Within hybrid DFT (HSE06), the (101) surface of V3Mo2Rh in P4/mmm (8.6 Å film) is found to have a work function of 3.61 eV.
Within DFT (r2SCAN), the (11-20) surface plane of Zr2GaC in R-3m (6.6 Å film) is found to have a work function of 3.05 eV.
The (110) surface plane of InSn2Se4 in I-42d (3.5 Å film) was studied in MS-B86bl (remark: doubtful), where its work function equals 4.89 eV.
Within DFT (LDA), a film, in (110) orientation, of AuAg6Zn2 (about 11 Å thick (on the ordered crystal's own axes)) is found to have a work function of 4.33 eV.
The (010) surface plane of Ni5Al in Pmmn (11.1 Å film) was studied in DFT (r2SCAN), where its work function equals 4.40 eV.
Within DFT (PBEsol), the (010) surface of Ag2AsS3 in Imm2 (22.8 Å film) is found to have a work function of 5.47 eV.
Within DFT (r2SCAN), a film, in (0001) orientation, of Fe2Co2Ge (about 12 Å thick (on the ordered crystal's own axes)) is found to have a work function of 4.02 eV.
An isolated sheet of VSnSSe3 in Pm (1 layer) was studied in BEEF-vdW, where its work function equals 5.79 eV.
Within DFT (r2SCAN), the (101) surface plane of SrGa6 in P4/nbm (9.5 Å film) (remark: doubtful: the cells may differ in a second way, such as a distortion that only some of them made, so their differences needn't come from the stated change) is found to have a work function of 3.83 eV.
The (100) surface of CoAu3Cu2Sn6 in C2/m (6.5 Å film) was studied in r2SCAN+rVV10, where its work function equals 4.72 eV.
The (110) surface plane of tetragonal CeC2 in I4/mmm (10.5 Å film) was studied in MS1, where its work function equals 2.39 eV. As measured, CeC2 (I4/mmm) has a work function of 2.49 eV.
A film, in (101) orientation, of HfTiSi (about 10 Å thick (on the ordered crystal's own axes), with Zr for the outermost Ti) was studied in hybrid DFT (HSE06), where its work function equals 3.19 eV.
Within hybrid DFT (HSE06), the (001) surface of Sc4TiSb5 in I4/mmm (14.4 Å film) is found to have a work function of 4.12 eV.
Within PBEsol+D3(BJ), the (10-11) surface plane of Au3SnBi3 in R-3 (13.6 Å film) is found to have a work function of 4.00 eV.
The (11-20) surface of AuCoS2 in P63/mmc (5.0 Å film) was studied in DFT (PBEsol), where its work function equals 5.27 eV.
The (100) surface of Ba2SnBi2 in P4/mbm (8.4 Å film) was studied in MGGAC, where its work function equals 2.49 eV.
Within DFT (PBEsol), the (101) surface plane of Ti4Rh5Al in P4/mmm (8.6 Å film) is found to have a work function of 3.90 eV.
The (11-20) surface plane of Co4PtNi in P6/mmm (8.0 Å film) was studied in HSE12s (remark: doubtful: the cells may be in different spin or electronic states, so their differences needn't come from the stated change), where its work function equals 4.57 eV.
Within DFT (PBEsol), the (11-20) surface plane of HfZrBiSb in P-3m1 (8.2 Å film) is found to have a work function of 4.43 eV.
Within SOGGA, the (110) surface plane of Ti2Nb2CN3 in P4/mmm (6.5 Å film) is found to have a work function of 2.96 eV.
Within DFT (r2SCAN), Cl on the Te site (Cl_Te) (3-fold site) in a sheet of As2Te3 (8.33% Cl) (remark: doubtful) is found to have a work function of 4.49 eV.
The (010) surface plane of IrGaAl4 in I41/amd (8.4 Å film) was studied in OFR2, where its work function equals 4.45 eV.
Within mBEEF, an isolated sheet of ScTeSe4 in C2/m (1 layer) is found to have a work function of 6.29 eV.
Within TM, the (11-20) surface of Sr2NiGe in R3m (10.5 Å film) is found to have a work function of 2.82 eV.